With r²SCAN, we obtain for Y2ScInN4 (Pmmm) (at 5 GPa) a longest distance from In to its first shell of neighbours of 2.426 Å and a change in volume of -2.621 %.
Calculations on indium antimonide-IV (#63) with GGA-PBEsol yield a longest distance from In to its first shell of neighbours of 3.508 Å.
Calculations on RhIn$_2$ (#36) ([001] axis strained uniaxially by -3%) with r²SCAN yield a longest distance from In to its first shell of neighbours of 2.714 Å and a mean transverse strain of 1.264 %.
With r²SCAN, we obtain for InAl2N3 (Imm2) (+1% biaxial strain in the (010) plane) a longest distance from In to its first shell of neighbours of 2.179 Å and a strain normal to the (010) plane of -0.527 %.
Calculations on Cr2InB2 (Cmmm) with r²SCAN yield a longest distance from In to its first shell of neighbours of 2.940 Å.
Calculations on In$_2$BiSbS$_2$ (#8) ([010] axis strained uniaxially by -1%) with r2SCAN+D3(BJ) yield a longest distance from In to its first shell of neighbours of 2.857 Å and a mean transverse strain of 0.339 %.
Calculations on Pd$_2$InF$_8$ (#12) ([010] axis strained uniaxially by +1%) with r²SCAN yield a longest distance from In to its first shell of neighbours of 2.093 Å and a mean transverse strain of -0.352 %.
With r²SCAN, we obtain for MnFeInGa (Pmmm) (-2% biaxial strain in the (010) plane) a longest distance from In to its first shell of neighbours of 2.815 Å and a strain normal to the (010) plane of 1.525 %.
With r²SCAN, we obtain for InGa2BSb3P (Cm) (-1% biaxial strain in the (010) plane) a longest distance from In to its first shell of neighbours of 2.726 Å and a strain normal to the (010) plane of 0.757 %.
Calculations on InAlN2 (Pmc21) (-1.6% biaxial strain in the (010) plane) with r²SCAN yield a longest distance from In to its first shell of neighbours of 2.170 Å and a strain normal to the (010) plane of 1.229 %.
With r2SCAN+D3(BJ), we obtain for AlInSi$_2$S$_6$ (#8) ([100] axis strained uniaxially by +2.4%) a longest distance from In to its first shell of neighbours of 3.041 Å and a mean transverse strain of -0.804 %.
With r²SCAN, we obtain for In6PSb5 (C222) (at 0.5 GPa) a longest distance from In to its first shell of neighbours of 2.837 Å and a change in volume of -1.034 %.